Computed values

* trigonal PtSnZr2Se8 (P3m1), neutral Se_i defect, simulation box of 36 atoms: r2SCAN+D3(BJ) largest displacement of a host atom 1.165 Å
* monoclinic Al3Ga6As5TeSb3 (Cm), pair in the close arrangement: r2SCAN+D3(BJ)-ATM (remark: doubtful: the cells may differ in a second way, such as a distortion that only some of them made, so their differences needn't come from the stated change) energy change ΔE on forming the pair from isolated defects 0.233 eV
* monoclinic Bi3SeS3 (P2_1/m), (010)-oriented surface, 9.6 Å thick: HSE06 (remark: doubtful: it includes the strain energy of another functional's geometry) surface energy per unit area 0.15 J m⁻²
* tetragonal SnAg2BeS4 (I-42m), Bi_Sn defect, sublattice concentration 1/4: LDA theoretical energy gap between occupied and unoccupied states 0.000 eV
* tetragonal ordered Hf0.2Ti0.8C (I4/mmm), (110)-oriented surface, 8.7 Å thick: GGA-PBEsol theoretical VBM–CBM gap 0.00 eV
* orthorhombic Ga2AuCuSc2 (Pmc2_1): r²SCAN mass density 7.794 g/cm3, average nearest-neighbor distance ⟨dNN⟩ 2.608 Å, lattice parameter along the a axis 4.271 Å, b-axis lattice constant 7.418 Å, lattice parameter c 6.588 Å, mean Cu–neighbor distance (10 nearest neighbors) 2.792 Å
* CrCoP (Pnma), (010) surface, 7.0 Å film: PET-OMat-S (machine-learned potential) surface energy per unit area 2.28 J m⁻²
* cubic ordered Ta0.5Nb0.5W (F-43m), Ti_Nb defect, sublattice concentration 1/8: r2SCAN+SOC electronic DOS in a window of about ±0.4 eV centered on the Fermi energy 0.741 states/eV per atom
* orthorhombic AlIn4P3As2 (Imm2), neutral Al_As defect, supercell size: 30 atoms, reference: pure elements: r2SCAN+D3(BJ) (remark: doubtful: it includes the strain energy of another functional's geometry) defect formation energy 3.26 eV
* tetragonal Al8NiY2 (P4/mmm), neutral Al_i defect, supercell size: 33 atoms, reference: pure elements: BEEF-vdW (remark: doubtful: it includes the strain energy of another functional's geometry) defect formation energy 1.21 eV
* monoclinic InZnCsP2 (C2/m), (110)-oriented surface, 11.9 Å thick: r²SCAN surface energy per unit area 0.50 J m⁻²
* monoclinic zirconium ditelluride (C2/m): rVV10 electronic DOS in a window of about ±0.4 eV centered on the Fermi energy 0.332 states/eV per atom
* rhombohedral ZnAgAu2 (R-3m), (11-20)-oriented surface, 13.1 Å thick: HISS (remark: doubtful: it includes the strain energy of another functional's geometry) surface energy per unit area 0.96 J m⁻²
* cubic TiInCu3Se4 (P-43m): SCAN formation energy per atom -0.48 eV atom⁻¹
* tetragonal PtFe2Mn (I4/mmm), (100)-oriented surface, 5.4 Å thick: PBEsol+DMFT (remark: not the ground state) maximum dynamically screened moment of a d shell in the paramagnetic state 3.961 μB, maximum short-time (τ = 0) d-shell moment 4.040 μB
* trigonal PtMnBaO6 (P312), neutral Pt_Mn defect, simulation box of 54 atoms: r2SCAN+rVV10 total spin moment ms of the cell 3 μB, maximum atom-resolved spin moment 2.378 μB
* CrHfP, (001)-oriented film, ~8 Å thick, outermost Hf replaced by Zr: HSE06 work function Φ 3.72 eV
* niobium trisulfide-I, W_Nb defect (site 2 of 2), sublattice concentration 1/8: rVV10 energy of substitution 2.21 eV
* FeCoNi2 (P4/mmm), neutral Ni vacancy, 32-atom cell, from the pure elements: PET-OMat-S (machine-learned potential) defect formation energy 1.97 eV
* trigonal Zn8S5Se2Te (P3m1): HSE06 theoretical largest gap near EF 1.175 eV, theoretical energy gap between occupied and unoccupied states 1.175 eV
* monoclinic Rh2K2SeS3 (Cm): r²SCAN shear sound speed (polycrystalline) 2.862 km s⁻¹, Debye temperature from elastic constants 344.1 K
* tetragonal Zn5Cu4Pd (P4/mmm), (110)-oriented surface, 8.3 Å thick: GGA-PBEsol (remark: doubtful: the cells may differ in a second way, such as a distortion that only some of them made, so their differences needn't come from the stated change) surface energy per unit area 1.40 J m⁻²
* tetragonal Ba4PBiO (I4mm), (100)-oriented surface, 7.7 Å thick: HSE06 (remark: doubtful) work function Φ 2.57 eV
* cubic ZnCa (Pm-3m), (101)-oriented surface, 10.2 Å thick: GGA-PBEsol surface energy per unit area 0.73 J m⁻²